Formula; Symmetry; System; Method; Result
Li₃Nb₂S₁₁; C2/c; -; PBEsol; "transverse speed of sound in a polycrystal 1.535 km/s; elastic Debye temperature 180.9 K"
Eu₂BiSb₂; Immm; +2% uniaxial deformation along [010]; PBEsol+U+SOC; net moment 2.8 μB per atom
Al₅NAs₂Sb₂; R3m; -; HSE06; volume 23 Å³ per atom
Ti₅Te₈; C2/m; -; AM05; calculated band gap 0.0 eV